First-principles data

When Bi4Ag4Ba3 (100) (Immm, no. 71) (Bi4Ag4Ba3 termination above Bi4Ag4Ba3) is calculated with r²SCAN+rVV10, the average surface stress (fxx + fyy)/2 (positive in tension) is 0.7 N/m.
We ran r²SCAN with HSE06 band edges on Ti on the Sr site in Ruddlesden–Popper Ti2Sr3O7 (4e (0, 0, 0.18)) (remark: further charges may be stable) and found that its PL band width W(300 K) for hole capture by the +1 state is 0.67 eV.
We ran r2SCAN meta-GGA on a neutral Bi vacancy in RhBiSe (P213, no. 198) (bismuth-rich environment) and found that its unrelaxed defect formation energy is 3.53 eV and its variation of the total magnetic moment is 1 μ_B.
When NiYBC (001) (P4/nmm, no. 129) (YC termination above B) is calculated with r2SCAN meta-GGA, the average surface stress (fxx + fyy)/2 (positive in tension) is 3.4 N/m.
When a P-on-Se substitution in LaSe2 (P21/c, no. 14) (4e (0.5, 0.68, 0.38)) is calculated with HSE06 hybrid DFT, the acceptor ionization energy (0/1−) is 0.00 eV and the (0/1−) acceptor level below the conduction band is 0.68 eV.
When Ba vacancy in BaY2Si2O7F2 (P-1) is calculated with HSE06 hybrid DFT (remark: further charges may be stable), the (2+/0) transition level above the valence band is 0.72 eV, the (2+/0) transition level below the conduction band is 6.21 eV, the acceptor ionization energy (0/1−) is 1.05 eV, the (0/1−) acceptor level below the conduction band is 5.88 eV, the (1−/2−) double acceptor level above the valence band is 1.24 eV and the (1−/2−) double acceptor level below the conduction band is 5.69 eV.
We ran r2SCAN meta-GGA on Ga3PdSr (001) (Cmcm, no. 63) (half a layer of Ga termination above SrPdGa) and found that its electron work function is 3.81 eV.
We ran r2SCAN meta-GGA on the (11-22) surface of Ti6O (P-31c) (ending in 3 Ti over O) and found that its average surface stress (fxx + fyy)/2 (positive in tension) is 1.8 N/m.
When a defect pair of a P-on-Te substitution and a Te vacancy in cubic CdTe is calculated with HSE06 hybrid DFT, the E_bind (positive if bound) for EF at midgap is 0.63 eV and the E_bind (positive if bound) for neutral defects is 1.38 eV.
We ran r²SCAN with HSE06 band edges on a Ba vacancy in BaGeOF4 (Pbcm, no. 57) (under the most favorable growth conditions for the defect) and found that its formation energy (EF = Eg/2) is 1.50 eV.
When beta-NiC2O4 (001) (O termination above O and C) is calculated with r²SCAN+U, the vertical relaxation of surface oxygen (negative towards the centre of the slab) is -0.01 angstrom.
When Y7LaO12 (011) (I212121, no. 24) (Y termination above O, from the bulk band edges) is calculated with r2SCAN meta-GGA, the ionization energy is 4.96 eV.